DFT results

formula & space group & case & functional & vibrational energy ħω of S in the fixed host (lowest of three modes) [meV] & vibrational energy ħω of S in the fixed host (middle of three modes) [meV] & vibrational energy ħω of S in the fixed host (highest of three modes) [meV] \\
\hline
hexagonal TaSi$_{2}$ (tantalum disilicide) & P6$_{2}$22 & interstitial S atom, lowest-energy S defect, S replaces Si by kick-out, CN = 3 Si + 4 Ta, off-lattice displacement of host Si & r2SCAN & 35 & 37 & 49 \\
TiSi2 & Cmcm & interstitial S, another low site, S next to 3 Si and 2 Ti, 1.36 Å from the nearest ideal Si site & r2SCAN & 31 & 59 & 59 \\